Calculated properties

| Crystal | Case | Functional | Remark | Ground-state IAO charge of Si [e] |
|---|---|---|---|---|
| SiO2 on Si(001) (model 2) | Si atom (bonded to 3 O at 1.61 to 1.63 Å; 0.0 Å from the defect's centre; 2.6 Å into the amorphous SiO2 from the interface) at a Si dangling bond (backed by three O) (charge 0; spin moment 1 μB; 2.6 Å into the amorphous SiO2 from the interface) in a stack | HSE06 | one small model of the interface | 1.39 |